| crystal | symmetry | system | functional | result |
|---|---|---|---|---|
| palladium(II) fluoride(1 1 1) slab | Pa-3 | terminated by 3 F over F, from the bulk band edges | hybrid DFT (HSE06) | ionisation energy 7.71 eV |
| (TaₓV₁₋ₓ)₂O₅ (x = 0.75) | C2/c | statistically disordered mixed crystal | hybrid DFT (HSE06) | theoretical Eg (with SOC) 3.39 eV |
| CuNiCr4Se8 | F-43m | (100) surface, ending in Cu over Cr2Se4 | DFT (r2SCAN) | work function φ 5.35 eV |
| zinc(II) oxide | - | aluminum–vacancy complex (AlZn–VZn) | DFT (r2SCAN) | lowest total energy found for defects 4.56 Å apart minus that of the nearest pair in the -1 charge state 0.38 eV |